With HSE06, we obtain for chromium trifluoride in R-3c a mean AM spin splitting at the HSE06 level of 0.016 eV.
Calculations on rhombohedral BiFeO3 in R3c with a study of an altermagnet's splitting in HSE06 (with r2SCAN's k-mesh correction) (remark: from a coarse k-mesh) yield a mean AM spin splitting at the HSE06 level of 0.057 eV.
With a test of r2SCAN's magnetic order (no splitting calculated), we obtain for the potassium lithium manganese hydride K2LiMnH6 in Fm-3m (remark: not an altermagnet) a mean AM spin splitting at the HSE06 level of 0.000 eV.
Calculations on the strontium cerium manganese oxide Sr2CeMnO6 in P2_1/c with HSE06 yield a mean AM spin splitting at the HSE06 level of 0.016 eV.
Calculations on the calcium copper platinum oxide Ca7CuPt2O12 in C2 with a test of r2SCAN+rVV10's magnetic order (no splitting calculated) (remark: not an altermagnet) yield a mean AM spin splitting at the HSE06 level of 0.000 eV.
Calculations on Gd4Ga2O9 in P21/c with a test of r2SCAN's magnetic order (no splitting calculated) (remark: not an altermagnet, but too close in energy to one to be ranked) yield a mean AM spin splitting at the HSE06 level of 0.000 eV.
With a test of r2SCAN+U's magnetic order (no splitting calculated), we obtain for σ-nickel diphosphate in P2_1/c (remark: not an altermagnet) a mean AM spin splitting at the HSE06 level of 0.000 eV.
Calculations on nickel(II) tungstate in P2/c with a test of r2SCAN+U's magnetic order (no splitting calculated) (remark: not an altermagnet) yield a mean AM spin splitting at the HSE06 level of 0.000 eV.
With a test of r2SCAN's magnetic order (no splitting calculated), we obtain for orthorhombic CaVO3 in Pnma (remark: not an altermagnet) a mean AM spin splitting at the HSE06 level of 0.000 eV.
With HSE06, we obtain for Sm2MnTiO6 in P21/c a mean AM spin splitting at the HSE06 level of 0.0532 eV.
With a test of r2SCAN's magnetic order (no splitting calculated), we obtain for Mn2Sn3O8 in P63mc (remark: not an altermagnet) a mean AM spin splitting at the HSE06 level of 0.000 eV.
With a test of r2SCAN+U's magnetic order (no splitting calculated), we obtain for Ni7 O24 P6 Tl4 in Cm (remark: not an altermagnet) a mean AM spin splitting at the HSE06 level of 0.000 eV.
With a test of r2SCAN+U's magnetic order (no splitting calculated), we obtain for F6 Mg1 O2 V2 in P1 (remark: not an altermagnet) a mean AM spin splitting at the HSE06 level of 0.000 eV.
With a test of r2SCAN+U's magnetic order (no splitting calculated), we obtain for Magnéli phase V9O17 (remark: not an altermagnet) a mean AM spin splitting at the HSE06 level of 0.000 eV.
Calculations on orthorhombic YMnO3 in Pnma with HSE06 yield a mean AM spin splitting at the HSE06 level of 0.014 eV.
With a test of r2SCAN+U's magnetic order (no splitting calculated), we obtain for spiroffite-type Co2Te3O8 (remark: not an altermagnet) a mean AM spin splitting at the HSE06 level of 0.000 eV.
Calculations on cobaltous hydroxide in C2/m with a test of r2SCAN+U+rVV10's magnetic order (no splitting calculated) (remark: not an altermagnet) yield a mean AM spin splitting at the HSE06 level of 0.000 eV.
Calculations on cobalt(III) oxyfluoride in P2_1 with HSE06 yield a mean AM spin splitting at the HSE06 level of 0.0377 eV.
With a test of r2SCAN's magnetic order (no splitting calculated), we obtain for GdGaO3 in Pnma (remark: not an altermagnet) a mean AM spin splitting at the HSE06 level of 0.000 eV.
With HSE06, we obtain for Fe1 O3 Sb1 in Pnma a mean AM spin splitting at the HSE06 level of 0.0448 eV.
With a test of r2SCAN+U's magnetic order (no splitting calculated), we obtain for the copper magnesium vanadium oxide Cu3MgV4O14 in P1 (remark: not an altermagnet) a mean AM spin splitting at the HSE06 level of 0.000 eV.
With a test of r2SCAN+U's magnetic order (no splitting calculated), we obtain for α-distrontium divanadate in P-1 (remark: not an altermagnet) a mean AM spin splitting at the HSE06 level of 0.000 eV.
Calculations on the potassium cerium manganese oxide K2CeMnO4 in P2/m with a test of r2SCAN+U's magnetic order (no splitting calculated) (remark: not an altermagnet) yield a mean AM spin splitting at the HSE06 level of 0.000 eV.
With a test of r2SCAN+U's magnetic order (no splitting calculated), we obtain for the bismuth vanadium oxide Bi2VO5 in Ama2 (remark: not an altermagnet) a mean AM spin splitting at the HSE06 level of 0.000 eV.